Computed values

We ran RPBE on Cu diffusion along the coincidence-site-lattice interface between Rh(111) and Al-terminated α-Al2O3(0001) (surface cell ratio 3:1, misorientation 30°, ε1 = -2.2% and ε2 = -2.2% in Al2O3) (remark: the same calculation in r2SCAN missed its lab check; an idealized interface; the cell's two interfaces act on each other across the thin layer) and found that its energy of the substitutional Cu above the most stable state of Cu there is 0.00 eV, its energy of the pair of substitutional Cu and a vacancy on Rh sites above the most stable state of Cu there is 0.81 eV and its energy of the Cu interstitial or interstitialcy above the most stable state of Cu there is 1.73 eV.